rhombohedral PtNi<sub>2</sub>Ge<sub>4</sub> [R-3m, no. 166], -2.4% (0001) biaxial strain by HSE06 → density of states within about 0.2 eV of the Fermi level 0.257 states/eV per atom, energy relative to the unstrained cell 16.65 meV/atom, mean in-plane stress, positive in tension -7.517 GPa
tetragonal VAgZn<sub>6</sub> [P4/mmm, no. 123] by BEEF-vdW → calculated band gap 0.00 eV
Ta2V3W [R-3m], -2% biaxial strain in the (11-20) plane by r2SCAN → lattice constant a 5.023 Å, lattice constant c 12.25 Å, density 12.75 g/cm³, mean distance to the nearest neighbour 2.643 Å, shortest distance from Ta to its first shell of neighbours 2.921 Å, longest distance from Ta to its first shell of neighbours 3.138 Å
hexagonal FeZn<sub>2</sub>Al<sub>3</sub>Ga<sub>3</sub> [P-62m, no. 189] by PBEsol+DMFT → calculated band gap 0.00 eV
tetragonal Ba<sub>2</sub>SeH<sub>2</sub> [I4/mmm, no. 139], uniaxial strain ε = -1.6% along [100] by ωB97X → calculated smallest direct gap 7.562 eV
rhombohedral ordered Al<sub>0.5</sub>Ga<sub>0.5</sub> [R-3m, no. 166], -1.5% (0001) biaxial strain by AM05 (remark: doubtful: the k-mesh, or the interpolation on it, may be too coarse) → volume 16.6 Å³ per atom
cubic Li<sub>2</sub>ZnTi<sub>3</sub>O<sub>8</sub> [P2<sub>1</sub>3, no. 198] by r2SCAN → static dielectric constant 29.2 [measured: Li2ZnTi3O8 (P4332): static permittivity = 26.68 (ceramic, microwave frequency, molten-salt powder, sintered at 975 C)]
Hf2InP [P63/mmc], -0.75% biaxial strain in the (0001) plane by r2SCAN → lattice constant a 3.521 Å, lattice constant c 15.15 Å, density 10.27 g/cm³, mean distance to the nearest neighbour 2.651 Å, shortest distance from In to its first shell of neighbours 3.085 Å, longest distance from In to its first shell of neighbours 3.085 Å
rhombohedral ordered In<sub>0.25</sub>Al<sub>0.75</sub>Sb<sub>0.5</sub>As<sub>0.5</sub> [R3m, no. 160], -1.5% (0001) biaxial strain by TPSS → calculated band gap 0.00 eV
cubic TaCu<sub>3</sub> [Fm-3m, no. 225] by r2SCAN → formation energy 0.11 eV per atom
orthorhombic Co<sub>4</sub>Al<sub>3</sub>Ni [Immm, no. 71] by EAM (force field) → bulk modulus 142 GPa
hexagonal ordered Ge<sub>0.75</sub>Si<sub>0.25</sub>C [P-6m2, no. 187], +2% [11-20] uniaxial strain, lateral dimensions fixed by rev-vdW-DF2 → mean electron effective mass 0.36 electron masses
rhombohedral TiVN<sub>2</sub> [R-3m, no. 166], uniaxial strain ε = -1.2% along [11-20] by PBEsol → density of states within about 0.2 eV of the Fermi level 0.524 states/eV per atom, mean Fermi velocity 4.915 10⁵ m/s, energy relative to the unstrained cell 1.961 meV/atom, uniaxial stress, positive in tension -5.708 GPa
trigonal CdZn<sub>2</sub>Se<sub>3</sub> [P3m1, no. 156] by rSCAN → calculated band gap 1.32 eV
BeHgZn2Se4 [R3m, No. 160] by PET-OMAD-S (machine-learned potential) → elastic constant C44 18.08 GPa, Poisson's ratio (Hill average) 0.335, longitudinal speed of sound in a polycrystal 3.841 km/s, transverse speed of sound in a polycrystal 1.912 km/s, elastic Debye temperature 226.5 K
Ni2In-type MnFeGe [P6<sub>3</sub>/mmc, no. 194] by r2SCAN → density of states within about 0.2 eV of the Fermi level 0.902 states/eV per atom, spin polarisation near the Fermi level -61.48 %, largest spin moment on one atom 3.580 μB